Simulation summary

Q: What does DFT-r2SCAN give for an ultrathin sheet of ordered TiS0.5Se1.5 (on the lattice of Sn2SSe3) (remark: doubtful: the cells may differ in a second way, such as a distortion that only some of them made, so their differences needn't come from the stated change)?
A: The CBM depth below vacuum is 5.5 eV.

Q: What does r²SCAN+D3(BJ) give for ordered Hf0.5Zr0.5VSe4 in P2/m, monoclinic (at 1 GPa)?
A: The V/N is 22 Å^3/atom.

Task: estimate the DFT-r2SCAN result for Nb2O5 in Pmma, orthorhombic (+2% biaxial strain in the (001) plane).
Answer: directionally averaged hole effective mass (harmonic mean) 1.819 m_0 and avg. in-plane stress (+ = tension) 8.272 GPa

Task: estimate the BEEF-vdW result for Al4Co2RhRu in I4/mmm, tetragonal.
Answer: near-Fermi-level density of states (DOS, window half-width ≈ 0.2 eV) 0.297 states/eV per atom, G_VRH 117.9 GPa, E_Hill 291.6 GPa, C11 344.4 GPa, C12 93.59 GPa and C13 113.7 GPa

Task: estimate the PBEsol+D3(BJ) result for ordered GaSe0.625S0.375 in P3m1, trigonal (+1% biaxial strain in the (0001) plane).
Answer: V/N 22 Å^3/atom

Q: What does PET-OMAD-S (machine-learned potential) give for Ta4V3W in P4/mmm, tetragonal?
A: The bulk modulus B0 is 182 GPa.

Task: estimate the DFT-HSE06 result for C14H14NiO16 in P-1 (remark: doubtful: it includes the strain energy of another functional's geometry).
Answer: enthalpy of formation -0.8 eV atom⁻¹

Q: What does DFT-r2SCAN give for Cr3Ga4Mn4Mo4W in P-43m, cubic (remark: doubtful)?
A: The near-Fermi-level density of states (DOS, window half-width ≈ 0.4 eV) is 0.623 states/eV per atom, the DOS spin polarization near EF is 23.59 % and the maximum site-projected spin moment is 3.491 Bohr magnetons.